Calculated properties

HSE06 run on one incorporated water molecule, molecular or as an OH pair, in amorphous In-Ga-O with atomic ratio In:Ga = 1:5 (remark: a learned potential made the glass; not checked against measurements, and a related check on crystals missed) finished: standard deviation over sites beside voids of the energy as two hydroxyls minus that as the intact molecule = 0.26 eV